First-principles data

Compound; Space group; Case; Functional; Result
Mo₃VS₈; Imm2, orthorhombic; tungsten substitutional on molybdenum (site 2 of 2), 1 out of 6; GFN1-xTB (tight binding); N(E) within ~0.4 eV of EF 0.385 states/eV per atom
Al₄PAs₃; Pmm2, orthorhombic; -; PBEsol; formation energy per atom -0.48 eV per atom